Calculated properties

crystal, system, theory, mean bond distance of the stretching bonds [angstrom]
α-cristobalite SiO2(101) with 4.9 single silanols per nm², "band of the O-H stretch of weakly hydrogen-bonded OH bonded to Si (the lower in wavenumber of 2 such; one mode per cell) at the reacting site before the step O-HfBr3* + NH3 → O-HfBr2(NH2)* + HBr (earlier: HfBr4 binds at O-H and loses Br as HBr), 1.6 nm² cell", DFT (PBEsol), 0.986